Computed values

## Ca4Zn3In (space group I4/mmm, no. 139), (100)-oriented surface, 13.0 Å slab
DFT (LDA) results
workfunction: 2.52 eV

## alpha-SrUO4, (11-20)-oriented surface, 7.8 Å slab
DFT-HSE06 results
calculated band gap E_g: 3.59 eV